Simulation summary

TaOCl3 in P42/mnm, tetragonal, at a pressure of 1.5 GPa / PET-MAD-S 1.6+D3(BJ) (machine-learned potential) / volume: 21.1 Å³ per atom
Ca6AuSiN2 in Fm-3m, cubic, lattice fixed to that of Ca6SiGeN2 / r2SCAN meta-GGA / mean distance to the nearest neighbour: 2.592 Å / mean distance from the Au site to its 12 nearest neighbours: 3.385 Å
ordered CdS0.5Se0.5 in P3m1, trigonal / HSE06@PBE / theoretical band gap: 1.59 eV
A15 Mo3Ge in Pm-3n / MACE-MPA-0 (machine-learned potential) / volume: 15.3 Å³ per atom